Simulation summary

r²SCAN predicts that Ir3Y in C2/m, no. 12 has an enthalpy of formation of -0.6 eV per atom.
vdW-DF-cx predicts that InPt2Hf2Sb in I-42d, no. 122 has an enthalpy of formation of -0.8 eV per atom.
r²SCAN+SOC predicts that CuIr in C2/m, no. 12 has an enthalpy of formation of 0.1 eV per atom.
GGA-PBEsol gives PbCo11Si4 in Pm-3m, no. 221 an enthalpy of formation of -0.1 eV per atom.
PET-MAD-S 1.6 (machine-learned potential) gives Al2Ru3Ta in P4/mmm, no. 123 an enthalpy of formation of -0.7 eV per atom.
r²SCAN gives Ru2CaS5O in Cm, no. 8 (remark: doubtful: it includes the strain energy of another functional's geometry) an enthalpy of formation of -0.8 eV per atom.
r²SCAN-L predicts that Ru4Zr5Hf in P4/mmm, no. 123 (remark: doubtful: it includes the strain energy of another functional's geometry) has an enthalpy of formation of -0.5 eV per atom.
optPBE-vdW predicts that a nanosheet of SiSb2Te4 in R-3m, no. 166 (1 layer thick) has an enthalpy of formation of 0.0 eV per atom.